Calculated properties

Q: What does r2SCAN give for orthorhombic CsAuHg (space group Imm2, orthorhombic)?
A: The net spin moment is 0.00 μB per atom.

Task: estimate the r2SCAN+U result for orthorhombic FeTiBr2F5 (space group Cmmm, orthorhombic).
Answer: calculated density 3.21 g/cc and formation energy ΔEcp relative to the most competing phases 48 meV atom⁻¹

Task: estimate the r2SCAN result for orthorhombic BaLuCuSe3 (space group Cmcm, orthorhombic).
Answer: formation enthalpy -1.80 eV/atom

Q: What does r2SCAN give for tetragonal LuY2H6 (space group P4/nmm, tetragonal)?
A: The formation enthalpy is -0.78 eV/atom.

Q: What does r2SCAN give for hexagonal Rb3Bi (space group P6_3/m, hexagonal)?
A: The formation enthalpy is -0.44 eV/atom.

Task: estimate the r2SCAN+rVV10 result for monoclinic Cs3Cr2H3F6 (space group Cm, monoclinic).
Answer: maximum on-site magnetic moment 2.20 μB, saturation magnetic polarisation Js 0.00 T and E(lowest non-FM order) − E(FM) -122 meV per magnetic atom

Task: estimate the r2SCAN result for K6Ir2O7 (space group C2/m).
Answer: net spin moment 0.00 μB per atom

Task: estimate the r2SCAN result for monoclinic GdPaPt2 (space group P2_1/m, monoclinic) (remark: the magnetic order is undecided).
Answer: maximum on-site magnetic moment 7.08 μB, saturation magnetic polarisation Js 0.97 T, absolute DOS spin polarization at EF 0.0 % and E(lowest non-FM order) − E(FM) 3 meV per magnetic atom

Task: estimate the r2SCAN result for rhombohedral Mg3O(CN2)2 (space group R3m, rhombohedral).
Answer: net spin moment 0.00 μB per atom

Q: What does PBE give for tetragonal CaGe2F6 (space group P4_2/m, tetragonal)?
A: The calculated density is 2.13 g/cc and the cohesive energy (E_coh) is 4.53 eV/atom.

Q: What does r2SCAN give for hexagonal ThGaAl (space group P6_3/mmc, hexagonal)?
A: The formation enthalpy is -0.64 eV/atom.

Task: estimate the r2SCAN result for orthorhombic Y2Mg3Ni2 (space group Cmmm, orthorhombic).
Answer: calculated density 4.06 g/cc, formation energy ΔEcp relative to the most competing phases 0 meV atom⁻¹, cohesive energy (E_coh) 3.49 eV/atom and electronic density of states at the Fermi level N(EF) 0.66 per eV per atom